DFT results

formula, space group, functional, bulk modulus B [GPa]
YGaSi2O7, C2, PET-OMAD-S (machine-learned potential), 149